Relaxed structures from a DFT study of the reaction O-H* + Sn(NEtMe)4 → O-Sn(NEtMe)3* + HNEtMe (first ligand exchange) on hydroxylated rutile SnO2(110), with 4.7 terminal OH and 4.7 bridging OH per nm²

They can include metastable forms and reference structures, such as a clean host or a free molecule. Learned potentials proposed many of the starting structures, and made any amorphous part.

A slab (C9H47N3O108Sn49), relaxed in r2SCAN+rVV10 with the first 90 atoms held:
216
Lattice="11.7086 0 0 4.0184 10.9974 0 0 0 37.5" pbc="T T F"
H 0.828 0.143 6.003
H 3.453 1.976 6.006
H 6.062 3.806 6
H 8.692 5.643 6.003
H 11.317 7.475 6.007
H 13.927 9.304 6.001
O 2.922 1.295 6.444
O 5.537 3.125 6.444
O 8.164 4.962 6.444
O 10.786 6.794 6.445
O 13.402 8.622 6.445
O 4.319 10.459 6.444
H 6.565 1.755 6.693
H 9.187 3.588 6.692
H 11.807 5.422 6.694
H 2.718 7.256 6.695
H 5.341 9.089 6.694
H 7.963 10.921 6.693
O 7.095 1.01 7.107
O 9.716 2.843 7.107
O 12.337 4.676 7.109
O 3.249 6.51 7.108
O 5.871 8.343 7.108
O 8.492 10.176 7.108
O 9.669 0.12 8.24
O 12.29 1.953 8.241
O 3.202 3.786 8.242
O 5.824 5.619 8.24
O 8.445 7.452 8.241
O 11.066 9.284 8.242
Sn 2.659 1.777 8.392
Sn 5.279 3.61 8.392
Sn 7.901 5.443 8.391
Sn 10.522 7.275 8.392
Sn 13.143 9.109 8.392
Sn 4.056 10.942 8.392
Sn 8.5 1.793 8.465
Sn 11.122 3.626 8.466
Sn 2.034 5.459 8.466
Sn 4.655 7.292 8.465
Sn 7.277 9.125 8.466
Sn 9.898 10.958 8.466
O 4.719 1.633 8.638
O 7.339 3.466 8.635
O 9.961 5.299 8.638
O 12.582 7.132 8.639
O 3.494 8.965 8.635
O 6.116 10.798 8.637
O 7.262 0.776 9.745
O 9.883 2.609 9.745
O 12.504 4.442 9.746
O 3.417 6.274 9.745
O 6.038 8.107 9.745
O 8.659 9.94 9.746
O 11.658 0.071 10.449
O 2.571 1.904 10.45
O 5.192 3.738 10.449
O 7.813 5.571 10.449
O 10.434 7.403 10.45
O 13.055 9.236 10.45
Sn 1.314 0.911 11.747
O 5.114 1.058 11.712
Sn 3.936 2.744 11.747
O 7.735 2.891 11.712
Sn 6.556 4.577 11.747
O 10.356 4.724 11.713
Sn 9.178 6.41 11.747
O 12.977 6.557 11.713
Sn 11.799 8.243 11.747
O 3.89 8.39 11.713
Sn 14.42 10.076 11.748
O 6.511 10.223 11.714
Sn 7.173 0.905 11.802
Sn 9.794 2.737 11.802
Sn 12.415 4.57 11.802
Sn 3.328 6.403 11.802
Sn 5.949 8.236 11.802
Sn 8.57 10.069 11.803
O 9.226 0.759 11.857
O 11.847 2.592 11.857
O 2.76 4.425 11.858
O 5.381 6.258 11.858
O 8.002 8.091 11.858
O 10.623 9.924 11.857
O 2.657 1.782 13.054
O 5.278 3.615 13.054
O 7.899 5.448 13.054
O 10.52 7.281 13.055
O 13.141 9.114 13.055
O 4.054 10.947 13.054
O 7.114 0.977 13.847
O 9.74 2.816 13.846
O 12.359 4.648 13.845
O 3.282 6.464 13.844
O 5.909 8.3 13.846
O 8.533 10.133 13.852
O 9.639 0.166 15.029
O 12.264 2.004 15.028
O 8.42 7.495 15.048
Sn 11.697 0.019 15.098
Sn 2.599 1.845 15.115
Sn 8.466 1.844 15.148
Sn 5.225 3.681 15.097
O 3.169 3.825 15.061
Sn 7.851 5.516 15.097
Sn 13.705 5.511 15.143
O 5.796 5.662 15.051
Sn 4.625 7.345 15.141
Sn 10.474 7.352 15.097
Sn 7.247 9.178 15.149
Sn 13.101 9.189 15.11
O 11.044 9.331 15.068
Sn 5.84 0.011 15.166
O 4.659 1.695 15.194
O 7.285 3.532 15.193
Sn 11.088 3.678 15.156
O 9.91 5.366 15.192
O 12.533 7.202 15.198
O 3.448 9.021 15.167
O 6.072 10.857 15.171
O 7.205 0.859 16.445
O 9.828 2.687 16.448
O 3.362 6.358 16.438
O 12.449 4.537 16.451
O 5.987 8.192 16.452
O 8.592 10.008 16.472
O 11.633 0.121 17.117
O 2.493 1.926 17.186
O 5.128 3.802 17.151
O 7.762 5.656 17.154
O 10.388 7.478 17.156
O 13.065 9.308 17.176
O 5.055 1.115 18.236
O 7.687 2.964 18.263
O 10.299 4.79 18.274
O 12.948 6.626 18.301
O 3.869 8.434 18.336
Sn 3.884 2.774 18.425
Sn 6.523 4.613 18.416
Sn 9.151 6.456 18.429
Sn 11.786 8.308 18.414
O 6.468 10.241 18.407
Sn 1.231 0.931 18.514
Sn 7.114 0.986 18.498
Sn 9.754 2.797 18.507
Sn 12.363 4.65 18.508
Sn 3.289 6.459 18.476
Sn 5.904 8.295 18.5
Sn 8.532 10.137 18.54
Sn 14.432 10.166 18.494
O 9.161 0.816 18.641
O 11.822 2.673 18.645
O 5.365 6.285 18.62
O 10.608 9.963 18.634
O 2.735 4.466 18.665
O 7.968 8.116 18.741
O 2.693 1.755 19.823
O 5.301 3.57 19.782
O 7.931 5.395 19.797
O 10.573 7.243 19.778
O 13.15 9.085 19.811
O 4.019 10.986 19.754
H 5.836 2.815 20.183
H 8.465 4.632 20.182
H 11.107 6.491 20.182
H 13.668 8.36 20.235
H 3.221 1.029 20.253
O 6.8 1.435 20.451
O 9.471 3.291 20.462
O 12.097 5.125 20.467
O 3.139 6.92 20.472
O 8.409 10.685 20.478
O 5.524 8.238 20.62
H 4.676 7.715 20.656
H 6.141 0.789 20.764
H 8.944 2.602 20.891
H 11.541 4.445 20.875
H 2.7 6.208 20.957
H 8.261 9.958 21.133
H 8.41 7.025 21.537
H 0.334 0.048 21.837
H 5.035 5.198 21.924
H 6.735 5.623 22.118
H 9.828 7.83 22.172
H 14.519 9.152 22.317
H 13.69 10.704 22.314
C 8.788 7.585 22.392
Sn 5.99 8.49 22.594
N 8.006 8.812 22.573
C 5.797 5.494 22.658
H 9.751 10.992 22.698
C 14.433 10.106 22.848
C 4.071 10.82 22.867
H 3.393 6.165 23.332
H 8.761 6.937 23.281
H 10.599 9.547 23.258
H 11.669 0.781 23.396
H 5.933 4.661 23.357
N 5.432 6.711 23.376
N 5.16 10.085 23.507
C 9.816 10.264 23.506
C 8.467 9.595 23.736
H 14.05 9.904 23.851
H 7.719 10.367 23.939
C 4.123 6.626 24.017
H 3.754 7.634 24.222
H 10.124 10.787 24.414
H 8.528 8.949 24.628
C 5.054 9.993 24.957
H 4.507 4.813 25.153
C 4.166 5.836 25.32
H 4.121 9.538 25.317
H 1.096 0.005 25.385
H 5.881 9.413 25.373
H 3.172 5.785 25.769
H 4.846 6.31 26.03

A slab (C12H56N4O108Sn49), relaxed in r2SCAN+rVV10 with the first 90 atoms held:
229
Lattice="11.7086 0 0 4.0184 10.9974 0 0 0 35" pbc="T T F"
H 0.828 0.143 6.003
H 3.453 1.976 6.006
H 6.062 3.806 6
H 8.692 5.643 6.003
H 11.317 7.475 6.007
H 13.927 9.304 6.001
O 2.922 1.295 6.444
O 5.537 3.125 6.444
O 8.164 4.962 6.444
O 10.786 6.794 6.445
O 13.402 8.622 6.445
O 4.319 10.459 6.444
H 6.565 1.755 6.693
H 9.187 3.588 6.692
H 11.807 5.422 6.694
H 2.718 7.256 6.695
H 5.341 9.089 6.694
H 7.963 10.921 6.693
O 7.095 1.01 7.107
O 9.716 2.843 7.107
O 12.337 4.676 7.109
O 3.249 6.51 7.108
O 5.871 8.343 7.108
O 8.492 10.176 7.108
O 9.669 0.12 8.24
O 12.29 1.953 8.241
O 3.202 3.786 8.242
O 5.824 5.619 8.24
O 8.445 7.452 8.241
O 11.066 9.284 8.242
Sn 2.659 1.777 8.392
Sn 5.279 3.61 8.392
Sn 7.901 5.443 8.391
Sn 10.522 7.275 8.392
Sn 13.143 9.109 8.392
Sn 4.056 10.942 8.392
Sn 8.5 1.793 8.464
Sn 11.122 3.626 8.466
Sn 2.034 5.459 8.466
Sn 4.655 7.292 8.465
Sn 7.277 9.125 8.466
Sn 9.898 10.958 8.466
O 4.719 1.633 8.638
O 7.339 3.466 8.635
O 9.961 5.299 8.638
O 12.582 7.132 8.639
O 3.494 8.965 8.635
O 6.116 10.798 8.637
O 7.262 0.776 9.745
O 9.883 2.609 9.745
O 12.504 4.442 9.746
O 3.417 6.274 9.745
O 6.038 8.107 9.745
O 8.659 9.94 9.746
O 11.658 0.071 10.449
O 2.571 1.904 10.45
O 5.192 3.738 10.449
O 7.813 5.571 10.449
O 10.434 7.403 10.45
O 13.055 9.236 10.45
Sn 1.314 0.911 11.747
O 5.114 1.058 11.712
Sn 3.936 2.744 11.747
O 7.735 2.891 11.712
Sn 6.556 4.577 11.747
O 10.356 4.724 11.713
Sn 9.178 6.41 11.747
O 12.977 6.557 11.713
Sn 11.799 8.243 11.747
O 3.89 8.39 11.713
Sn 14.42 10.076 11.748
O 6.511 10.223 11.714
Sn 7.173 0.905 11.802
Sn 9.794 2.737 11.802
Sn 12.415 4.57 11.802
Sn 3.328 6.403 11.802
Sn 5.949 8.236 11.802
Sn 8.57 10.069 11.802
O 9.226 0.759 11.857
O 11.847 2.592 11.857
O 2.76 4.425 11.857
O 5.381 6.258 11.858
O 8.002 8.091 11.858
O 10.623 9.924 11.857
O 2.657 1.782 13.054
O 5.278 3.615 13.054
O 7.899 5.448 13.054
O 10.52 7.281 13.055
O 13.141 9.114 13.055
O 4.054 10.947 13.054
O 7.115 0.977 13.847
O 9.739 2.815 13.846
O 12.359 4.647 13.843
O 3.287 6.471 13.846
O 5.907 8.303 13.851
O 8.525 10.131 13.854
O 9.639 0.166 15.029
O 12.262 2.003 15.025
O 8.419 7.495 15.05
Sn 11.697 0.019 15.096
Sn 2.6 1.847 15.109
Sn 8.465 1.844 15.148
Sn 5.225 3.684 15.096
O 3.169 3.827 15.054
Sn 7.851 5.517 15.099
Sn 13.707 5.513 15.138
O 5.798 5.664 15.05
Sn 10.472 7.353 15.098
Sn 13.098 9.189 15.105
O 11.042 9.332 15.061
Sn 5.838 0.012 15.161
O 4.66 1.698 15.19
O 7.286 3.532 15.195
Sn 11.087 3.677 15.152
O 9.91 5.365 15.194
O 12.531 7.201 15.192
Sn 4.631 7.351 15.158
O 3.445 9.025 15.176
Sn 7.241 9.174 15.167
O 6.069 10.859 15.179
O 7.21 0.853 16.445
O 12.451 4.527 16.445
O 3.362 6.354 16.436
O 9.829 2.686 16.45
O 5.987 8.192 16.48
O 8.597 10.013 16.47
O 11.622 0.138 17.12
O 5.129 3.81 17.149
O 2.494 1.938 17.174
O 7.763 5.652 17.157
O 10.384 7.484 17.155
O 13.047 9.313 17.167
O 5.062 1.127 18.216
O 7.687 2.964 18.273
O 10.298 4.788 18.279
O 12.931 6.622 18.264
O 3.865 8.443 18.313
Sn 3.885 2.782 18.419
Sn 6.519 4.619 18.42
Sn 9.15 6.461 18.428
Sn 11.782 8.306 18.418
O 6.463 10.253 18.388
Sn 1.242 0.935 18.492
Sn 7.113 0.985 18.498
Sn 9.751 2.799 18.508
Sn 12.364 4.649 18.499
Sn 3.281 6.467 18.47
Sn 8.526 10.149 18.531
Sn 14.424 10.154 18.467
O 5.354 6.282 18.639
Sn 5.899 8.301 18.566
O 9.166 0.811 18.654
O 11.822 2.665 18.66
O 2.732 4.468 18.66
O 7.98 8.131 18.722
O 10.602 9.964 18.654
O 4.023 10.972 19.746
O 2.7 1.751 19.81
O 5.303 3.566 19.782
O 7.928 5.405 19.798
O 10.582 7.229 19.778
O 13.166 9.074 19.807
H 3.269 1.006 20.188
H 5.838 2.812 20.181
H 8.459 4.653 20.194
H 11.119 6.477 20.177
H 13.698 8.315 20.182
O 3.037 6.963 20.424
O 8.373 10.766 20.449
O 6.806 1.431 20.456
O 9.481 3.271 20.473
O 12.103 5.115 20.465
O 5.594 8.307 20.643
H 4.782 7.76 20.724
H 6.139 0.798 20.778
H 8.909 2.603 20.879
H 11.527 4.446 20.862
H 2.569 6.269 20.909
H 8.048 10.092 21.12
H 8.01 7.456 21.216
H 4.379 10.32 21.277
H 9.711 0.255 21.382
H 6.085 6.011 21.604
H 9.501 8.262 21.657
H 12.196 1.431 21.776
H 4.552 5.197 21.827
C 8.541 7.91 22.053
H 2.043 0.811 22.341
N 4.484 10.39 22.318
C 5.331 5.761 22.35
C 9.784 0.203 22.468
C 0.965 0.778 22.507
N 7.782 9.099 22.464
H 14.527 9.174 22.6
H 9.334 6.016 22.701
H 10.006 1.2 22.85
H 2.589 5.27 22.946
H 13.704 6.937 22.934
Sn 5.797 8.717 22.901
C 14.835 10.178 22.907
H 12.825 10.905 22.853
N 4.803 6.956 22.987
H 5.793 5.083 23.088
C 8.789 6.861 23.129
H 9.5 10.064 23.145
H 0.736 1.129 23.51
C 2.494 6.18 23.543
H 7.847 6.474 23.531
C 8.478 9.87 23.493
H 7.991 10.836 23.639
C 3.848 6.679 24.046
H 9.379 7.252 23.96
H 14.953 10.169 23.994
H 13.554 5.945 24.39
H 8.538 9.376 24.47
H 3.701 7.588 24.634
H 4.261 5.925 24.74
H 1.798 0.235 24.844
N 5.692 9.131 24.942
H 6.131 7.11 25.224
C 5.923 10.42 25.558
C 6.187 8.049 25.783
H 7.256 8.2 26.027
H 6.938 10.503 25.985
H 5.216 10.618 26.375
H 4.351 7.747 26.896
C 5.416 7.889 27.09
H 5.784 7.022 27.643
H 5.531 8.762 27.734

A slab (C12H56N4O108Sn49), relaxed in r2SCAN+rVV10 with the first 90 atoms held:
229
Lattice="11.7086 0 0 4.0184 10.9974 0 0 0 35" pbc="T T F"
H 0.828 0.143 6.003
H 3.453 1.976 6.006
H 6.062 3.806 6
H 8.692 5.643 6.003
H 11.317 7.475 6.007
H 13.927 9.304 6.001
O 2.922 1.295 6.444
O 5.537 3.125 6.444
O 8.164 4.962 6.444
O 10.786 6.794 6.445
O 13.402 8.622 6.445
O 4.319 10.459 6.444
H 6.565 1.755 6.693
H 9.187 3.588 6.692
H 11.807 5.422 6.694
H 2.718 7.256 6.695
H 5.341 9.089 6.694
H 7.963 10.921 6.693
O 7.095 1.01 7.107
O 9.716 2.843 7.107
O 12.337 4.676 7.109
O 3.249 6.51 7.108
O 5.871 8.343 7.108
O 8.492 10.176 7.108
O 9.669 0.12 8.24
O 12.29 1.953 8.241
O 3.202 3.786 8.242
O 5.824 5.619 8.24
O 8.445 7.452 8.241
O 11.066 9.284 8.242
Sn 2.659 1.777 8.392
Sn 5.279 3.61 8.392
Sn 7.901 5.443 8.391
Sn 10.522 7.275 8.392
Sn 13.143 9.109 8.392
Sn 4.056 10.942 8.392
Sn 8.5 1.793 8.464
Sn 11.122 3.626 8.466
Sn 2.034 5.459 8.466
Sn 4.655 7.292 8.465
Sn 7.277 9.125 8.466
Sn 9.898 10.958 8.466
O 4.719 1.633 8.638
O 7.339 3.466 8.635
O 9.961 5.299 8.638
O 12.582 7.132 8.639
O 3.494 8.965 8.635
O 6.116 10.798 8.637
O 7.262 0.776 9.745
O 9.883 2.609 9.745
O 12.504 4.442 9.746
O 3.417 6.274 9.745
O 6.038 8.107 9.745
O 8.659 9.94 9.746
O 11.658 0.071 10.449
O 2.571 1.904 10.45
O 5.192 3.738 10.449
O 7.813 5.571 10.449
O 10.434 7.403 10.45
O 13.055 9.236 10.45
Sn 1.314 0.911 11.747
O 5.114 1.058 11.712
Sn 3.936 2.744 11.747
O 7.735 2.891 11.712
Sn 6.556 4.577 11.747
O 10.356 4.724 11.713
Sn 9.178 6.41 11.747
O 12.977 6.557 11.713
Sn 11.799 8.243 11.747
O 3.89 8.39 11.713
Sn 14.42 10.076 11.748
O 6.511 10.223 11.714
Sn 7.173 0.905 11.802
Sn 9.794 2.737 11.802
Sn 12.415 4.57 11.802
Sn 3.328 6.403 11.802
Sn 5.949 8.236 11.802
Sn 8.57 10.069 11.802
O 9.226 0.759 11.857
O 11.847 2.592 11.857
O 2.76 4.425 11.857
O 5.381 6.258 11.858
O 8.002 8.091 11.858
O 10.623 9.924 11.857
O 2.657 1.782 13.054
O 5.278 3.615 13.054
O 7.899 5.448 13.054
O 10.52 7.281 13.055
O 13.141 9.114 13.055
O 4.054 10.947 13.054
O 7.114 0.977 13.847
O 9.739 2.816 13.846
O 12.36 4.648 13.843
O 3.287 6.471 13.846
O 5.908 8.302 13.853
O 8.524 10.13 13.855
O 9.639 0.167 15.03
O 12.261 2.003 15.025
O 5.798 5.665 15.05
Sn 11.696 0.019 15.097
Sn 2.6 1.846 15.107
Sn 8.465 1.844 15.148
Sn 5.225 3.684 15.093
O 3.17 3.827 15.055
Sn 7.852 5.517 15.098
Sn 13.707 5.514 15.139
Sn 10.472 7.354 15.097
O 8.419 7.495 15.05
Sn 13.098 9.189 15.108
O 11.042 9.332 15.063
Sn 5.837 0.012 15.162
O 4.66 1.698 15.191
O 7.286 3.532 15.193
Sn 11.087 3.678 15.152
O 9.91 5.366 15.193
O 12.531 7.202 15.194
Sn 4.631 7.351 15.16
O 3.445 9.025 15.176
Sn 7.24 9.174 15.169
O 6.068 10.859 15.178
O 7.209 0.853 16.445
O 9.829 2.686 16.449
O 12.451 4.529 16.445
O 3.361 6.356 16.439
O 5.984 8.195 16.485
O 8.595 10.012 16.472
O 11.623 0.133 17.123
O 5.133 3.812 17.142
O 2.493 1.935 17.168
O 7.765 5.653 17.155
O 10.384 7.484 17.155
O 13.049 9.314 17.171
O 5.061 1.121 18.22
O 7.688 2.962 18.268
O 10.3 4.788 18.276
O 12.933 6.624 18.271
O 3.861 8.442 18.326
Sn 3.888 2.783 18.404
Sn 6.523 4.618 18.417
Sn 9.152 6.461 18.427
Sn 11.78 8.307 18.418
O 6.462 10.252 18.399
Sn 1.24 0.936 18.491
Sn 7.114 0.984 18.497
Sn 9.752 2.799 18.506
Sn 12.364 4.65 18.499
Sn 3.281 6.465 18.474
Sn 8.526 10.145 18.535
Sn 14.424 10.157 18.479
O 5.356 6.28 18.637
Sn 5.896 8.301 18.574
O 9.166 0.812 18.651
O 11.823 2.666 18.657
O 2.733 4.468 18.654
O 7.978 8.129 18.724
O 10.601 9.964 18.657
O 2.708 1.76 19.795
O 5.306 3.557 19.768
O 7.936 5.402 19.791
O 10.578 7.232 19.78
O 13.16 9.076 19.81
O 4.026 10.978 19.754
H 3.278 1.018 20.172
H 5.84 2.804 20.171
H 8.467 4.65 20.191
H 11.115 6.481 20.18
H 13.683 8.317 20.186
O 3.049 6.937 20.44
O 6.809 1.434 20.455
O 9.477 3.27 20.47
O 12.103 5.113 20.465
O 8.368 10.758 20.46
H 4.78 7.725 20.716
O 5.577 8.297 20.655
H 6.15 0.797 20.784
H 8.9 2.605 20.872
H 11.532 4.441 20.865
H 2.597 6.228 20.919
H 8.023 10.1 21.129
H 8.066 7.534 21.218
H 4.51 10.295 21.283
H 6.312 6.057 21.482
H 4.801 5.178 21.595
H 9.503 8.415 21.693
H 0.889 1.461 21.825
H 10.399 0.212 21.998
H 2.376 0.517 22.02
C 8.568 7.987 22.074
C 5.571 5.682 22.185
H 14.328 8.638 22.229
N 4.611 10.428 22.315
C 1.377 0.684 22.417
N 7.732 9.106 22.533
H 9.506 6.134 22.642
H 6.061 4.918 22.812
C 14.919 10.639 22.787
H 3.023 4.835 22.889
Sn 5.761 8.631 22.943
N 5.03 6.75 23.003
H 13.941 6.408 23.076
C 8.888 6.91 23.103
C 14.206 9.334 23.06
H 13.137 9.509 23.19
H 9.362 10.237 23.183
H 1.451 1.003 23.454
H 7.976 6.431 23.471
C 2.853 5.664 23.579
C 8.391 9.902 23.567
H 10.93 0.264 23.683
H 7.803 10.792 23.797
H 9.437 7.307 23.959
H 14.593 8.863 23.967
C 4.164 6.279 24.067
H 2.285 5.273 24.426
H 8.568 9.368 24.508
H 4.701 5.524 24.67
H 3.949 7.11 24.74
N 5.535 8.985 24.982
H 4.768 10.936 25.001
H 6.497 7.153 25.232
C 5.405 10.286 25.596
C 6.304 8.063 25.811
H 6.37 10.803 25.752
H 7.295 8.484 26.064
H 4.924 10.21 26.578
H 4.614 7.262 26.912
C 5.608 7.667 27.111
H 6.192 6.903 27.629
H 5.502 8.512 27.792

A slab (C12H56N4O108Sn49), relaxed in r2SCAN+rVV10 with the first 90 atoms held:
229
Lattice="11.7086 0 0 4.0184 10.9974 0 0 0 35" pbc="T T F"
H 0.828 0.143 6.003
H 3.453 1.976 6.006
H 6.062 3.806 6
H 8.692 5.643 6.003
H 11.317 7.475 6.007
H 13.927 9.304 6.001
O 2.922 1.295 6.444
O 5.537 3.125 6.444
O 8.164 4.962 6.444
O 10.786 6.794 6.445
O 13.402 8.622 6.445
O 4.319 10.459 6.444
H 6.565 1.755 6.693
H 9.187 3.588 6.692
H 11.807 5.422 6.694
H 2.718 7.256 6.695
H 5.341 9.089 6.694
H 7.963 10.921 6.693
O 7.095 1.01 7.107
O 9.716 2.843 7.107
O 12.337 4.676 7.109
O 3.249 6.51 7.108
O 5.871 8.343 7.108
O 8.492 10.176 7.108
O 9.669 0.12 8.24
O 12.29 1.953 8.241
O 3.202 3.786 8.242
O 5.824 5.619 8.24
O 8.445 7.452 8.241
O 11.066 9.284 8.242
Sn 2.659 1.777 8.392
Sn 5.279 3.61 8.392
Sn 7.901 5.443 8.391
Sn 10.522 7.275 8.392
Sn 13.143 9.109 8.392
Sn 4.056 10.942 8.392
Sn 8.5 1.793 8.464
Sn 11.122 3.626 8.466
Sn 2.034 5.459 8.466
Sn 4.655 7.292 8.465
Sn 7.277 9.125 8.466
Sn 9.898 10.958 8.466
O 4.719 1.633 8.638
O 7.339 3.466 8.635
O 9.961 5.299 8.638
O 12.582 7.132 8.639
O 3.494 8.965 8.635
O 6.116 10.798 8.637
O 7.262 0.776 9.745
O 9.883 2.609 9.745
O 12.504 4.442 9.746
O 3.417 6.274 9.745
O 6.038 8.107 9.745
O 8.659 9.94 9.746
O 11.658 0.071 10.449
O 2.571 1.904 10.45
O 5.192 3.738 10.449
O 7.813 5.571 10.449
O 10.434 7.403 10.45
O 13.055 9.236 10.45
Sn 1.314 0.911 11.747
O 5.114 1.058 11.712
Sn 3.936 2.744 11.747
O 7.735 2.891 11.712
Sn 6.556 4.577 11.747
O 10.356 4.724 11.713
Sn 9.178 6.41 11.747
O 12.977 6.557 11.713
Sn 11.799 8.243 11.747
O 3.89 8.39 11.713
Sn 14.42 10.076 11.748
O 6.511 10.223 11.714
Sn 7.173 0.905 11.802
Sn 9.794 2.737 11.802
Sn 12.415 4.57 11.802
Sn 3.328 6.403 11.802
Sn 5.949 8.236 11.802
Sn 8.57 10.069 11.802
O 9.226 0.759 11.857
O 11.847 2.592 11.857
O 2.76 4.425 11.857
O 5.381 6.258 11.858
O 8.002 8.091 11.858
O 10.623 9.924 11.857
O 2.657 1.782 13.054
O 5.278 3.615 13.054
O 7.899 5.448 13.054
O 10.52 7.281 13.055
O 13.141 9.114 13.055
O 4.054 10.947 13.054
O 7.114 0.976 13.847
O 9.74 2.815 13.846
O 12.361 4.648 13.844
O 3.288 6.472 13.848
O 5.907 8.303 13.854
O 8.524 10.13 13.856
O 9.64 0.165 15.03
O 12.263 2.003 15.026
Sn 11.697 0.019 15.094
Sn 2.601 1.847 15.106
Sn 8.465 1.843 15.147
Sn 5.226 3.684 15.096
O 3.171 3.828 15.056
Sn 7.851 5.516 15.098
Sn 13.709 5.514 15.14
O 5.798 5.664 15.05
Sn 10.472 7.353 15.096
O 8.418 7.494 15.05
Sn 13.098 9.188 15.105
O 11.042 9.331 15.062
Sn 5.837 0.011 15.163
O 4.661 1.698 15.191
O 7.286 3.531 15.193
Sn 11.088 3.678 15.152
O 9.91 5.365 15.192
O 12.532 7.201 15.194
Sn 4.631 7.351 15.162
O 3.445 9.025 15.178
Sn 7.24 9.174 15.17
O 6.069 10.859 15.179
O 7.21 0.851 16.445
O 9.83 2.683 16.447
O 12.45 4.532 16.445
O 3.363 6.356 16.443
O 5.983 8.195 16.488
O 8.596 10.01 16.475
O 11.626 0.131 17.118
O 5.132 3.813 17.148
O 2.498 1.937 17.168
O 7.76 5.654 17.155
O 10.384 7.483 17.151
O 13.048 9.309 17.169
O 5.062 1.121 18.217
O 7.689 2.962 18.271
O 10.299 4.786 18.273
O 12.937 6.625 18.28
O 3.862 8.439 18.339
Sn 3.889 2.78 18.413
Sn 6.523 4.618 18.422
Sn 9.148 6.459 18.423
Sn 11.778 8.304 18.415
O 6.463 10.253 18.396
Sn 1.245 0.94 18.483
Sn 7.114 0.984 18.497
Sn 9.754 2.796 18.504
Sn 12.363 4.65 18.499
Sn 3.286 6.461 18.481
Sn 8.527 10.144 18.541
Sn 14.424 10.155 18.466
O 9.166 0.808 18.649
O 5.361 6.285 18.65
Sn 5.9 8.303 18.577
O 11.824 2.667 18.651
O 2.731 4.464 18.654
O 7.978 8.128 18.738
O 10.603 9.962 18.657
O 4.023 10.985 19.735
O 2.705 1.749 19.801
O 5.305 3.56 19.776
O 7.941 5.4 19.791
O 10.568 7.229 19.769
O 13.161 9.075 19.808
H 3.277 1.005 20.179
H 5.839 2.807 20.179
H 8.473 4.649 20.191
H 11.103 6.479 20.172
H 13.679 8.32 20.19
O 6.807 1.428 20.456
O 9.484 3.263 20.469
O 12.098 5.116 20.465
O 3.063 6.898 20.457
O 8.374 10.765 20.457
H 4.825 7.707 20.736
O 5.585 8.323 20.666
H 6.133 0.799 20.774
H 8.902 2.6 20.869
H 11.526 4.445 20.864
H 2.586 6.185 20.906
H 8.062 10.118 21.162
H 4.46 10.391 21.221
H 4.997 5.306 21.618
H 6.535 6.149 21.56
H 8.341 7.546 21.64
H 10.324 9.131 21.699
H 14.219 10.953 21.745
H 12.242 1.56 21.975
H 2.111 0.774 22.112
C 5.777 5.763 22.236
H 14.408 8.431 22.194
N 4.471 10.471 22.268
H 10.669 7.532 22.357
C 1.095 0.787 22.505
C 8.608 8.095 22.548
C 10.091 8.443 22.515
N 7.731 9.288 22.621
C 14.724 10.524 22.616
H 6.242 4.961 22.833
Sn 5.736 8.761 22.913
H 13.067 9.22 23.016
C 14.155 9.167 22.959
H 3.35 4.789 23.064
N 5.277 6.804 23.111
H 2.492 6.33 23.188
H 9.102 10.756 23.252
H 10.579 0.226 23.445
H 8.433 7.418 23.4
H 10.418 8.885 23.457
H 1.119 1.008 23.571
C 8.204 10.253 23.621
C 3.143 5.635 23.722
H 3.429 0.016 23.804
H 14.534 8.807 23.919
C 4.429 6.32 24.183
H 2.593 5.253 24.586
H 8.439 9.792 24.59
H 5.003 5.605 24.799
H 4.181 7.159 24.839
N 5.578 9.241 24.914
H 4.005 10.598 24.911
H 6.872 7.618 25.239
C 4.677 10.117 25.621
H 1.99 0.829 25.817
C 6.355 8.4 25.801
H 4.027 9.53 26.298
C 1.351 0.205 26.446
H 7.118 8.958 26.362
H 5.715 7.891 26.542
H 0.612 0.848 26.93
H 5.994 10.77 27.229
